Simulation summary

compound & symmetry & case & method & remark & ⁹¹Zr anisotropic hyperfine coupling constant b (A∥ = a + 2b) [MHz] \\
\hline
monoclinic ZrO2 & P21/c & interstitial C, charge +1, spin 1/2, about C1 symmetry, nucleus: Zr with 7 O at 2.04 to 2.26 Å, 3.02 Å from the atom with the most spin & HSE06 & this charge is never the stable one; the isotropic part lacks core polarization & -2.50 \\